When a MnZn$_{4}$Se$_{5}$(11-20) slab (R3m, No. 160) (4.1 Å thick) is calculated with r2SCAN, the ionisation energy is 5.67 eV.